When non-crystalline W₆₀B₁₅N₂₅ (formed by rapid cooling of the melt) is calculated with PBEsol (remark: some light atoms bonded to each other; a learned potential made the glass), the typical nearest-neighbour B–B separation is 1.87 angstrom, the representative nearest-N distance for B atoms is 2.94 angstrom, the representative nearest-W distance for B atoms is 2.22 angstrom, the typical nearest-neighbour N–N separation is 2.63 angstrom, the representative nearest-W distance for N atoms is 2.01 angstrom and the typical nearest-neighbour W–W separation is 2.67 angstrom.